optB88-vdW on rev-vdW-DF2 geometries run on pristine m-WO3(001), ordered monolayer of the phosphonic acid C12H24F3O3P (R-PO(OH)2 → RPO3H* + H*, R = 12,12,12-trifluorododecyl, H* on a surface anion), grafting density 1.84 molecules/nm², 1 per simulation cell (remark: this kind of calculation missed its lab check; such changes were mostly too negative; protons moved, so the layer isn't quite the equation's product) finished: work function change upon coating (vacuum level shift, no band bending) = -0.97 eV
r²SCAN run on heavily molybdenum-doped ZnO (P63mc, 6.25% of the zinc replaced, 2.6×10²¹ dopant atoms/cm³), periodic dopants in the neutral charge state, lattice vectors of the r2SCAN-relaxed undoped host, spin-orbit effects omitted (remark: not checked against measurements) finished: Mo character of the CBM = 3.1 %, CB edge exchange splitting (minority spin minus majority spin) = 0.091 eV
optB88-vdW//rev-vdW-DF2 run on SiHF3* → SiHF2* + F* on the Si-terminated C54-TiSi2(111) surface (remark: not checked against measurements; a pose with a barely broken bond is lower) finished: Δ_rE for separately adsorbed species = 0.11 eV
ωB97M-V//PBE0-D3(BJ) run on gas-phase reaction P(NEt2)3 → PH(NEt2)2 + EtN=CHMe (remark: not checked against measurements) finished: single-step enthalpy barrier at 298 K = 267.2 kJ mol⁻¹, one-step free-energy barrier, ΔG‡, at T = 298 K and p = 1 bar = 267 kJ mol⁻¹, one-step free-energy barrier, ΔG‡, at T = 500 K and p = 1 bar = 266 kJ mol⁻¹, one-step free-energy barrier, ΔG‡, at T = 700 K and p = 1 bar = 265 kJ mol⁻¹
RPBE//r²SCAN+rVV10 run on (10-10) face of wurtzite-phase ZnO, initially adsorbate-free, following hydrogen uptake of 6.0 atoms/nm², 1.34 nm² surface cell finished: vacuum level shift relative to the unmodified surface, referenced to the electrostatic potential deep in the slab = -0.28 eV
HISS run on α-quartz SiO2, Ag interstitial, M_tot = 1 μ_B at q = 0, M_tot = 0 μ_B at q = -1, metastable state at q = -1 (remark: one charge is never the lowest (negative U); such values missed their lab check) finished: emission linewidth at 0 K for hole capture by the -1 charge state = 0.65 eV
r²SCAN run on amorphous phase of In-Ga-Zn-O with 1:1:2 cation stoichiometry, O atom (bonded to 1 In, 1 Ga and 2 Zn at 1.87 to 2.27 Å), pristine structure from quench run 1 (remark: such values missed their lab check; a learned potential made the glass) finished: C_Q (e²qQ/h) of ¹⁷O = -2.43 MHz, asymmetry parameter η of the electric field gradient tensor = 0.42
B2GP-PLYP-D3(BJ)//ωB97X-D3(BJ) run on the gas-phase ion-pair formation e⁻ + CoCl2(OH) → CoCl(OH)⁺ + Cl⁻ + e⁻ (remark: not checked against measurements) finished: minimum energy thermochemically required for the reaction at 0 K = 8.34 eV
r²SCAN-D4/SMD//B3LYP-D4 with 12 explicit outer waters run on solution-phase equilibrium C2H2N3⁻ + [Ni(H2O)6]²⁺ ⇌ [Ni(C2H2N3)(H2O)5]⁺ + H2O (solvent: water), ligand, in any protonation state: 1,2,3-triazole (remark: the same calculation in ωB97M-V/SMD missed its lab check; the method's mean absolute error on like measurements is 1.9 log units) finished: lg K for complex formation at 25 °C = 6.3
scalar-relativistic CCSD(T) run on Rb–W pair (neutral atoms, isolated), lowest potential curve found, separated-atom asymptote set to zero (remark: not checked against measurements; lacks spin-orbit coupling, which matters here) finished: V(r = 1.8 Å) = 8.834 eV, V(r = 2 Å) = 3.861 eV, V(r = 2.2 Å) = 1.542 eV
CCSD(T)//ωB97X-D3(BJ) (ωB97X-V for some structures) run on addition reaction WOF4 + H2O → W(OH)2F4 in the gas phase (remark: not checked against measurements; its basis overbinds saddles with such heavy atoms, so the barrier is probably too low) finished: Δ‡H at 298 K (singlet PES, referenced to separated reactants) = 79.0 kJ mol⁻¹
HSE run on an O vacancy with added Cl near the interface of amorphous SiO2 on amorphous InGaZnO4, 1.6 Å into the amorphous SiO2 from interface 1 (remark: one site in one model; shallow levels aren't counted; includes a wider rearrangement of the stack) finished: thermodynamically stable charge state for all Fermi levels in the gap of amorphous InGaZnO4 = 1 e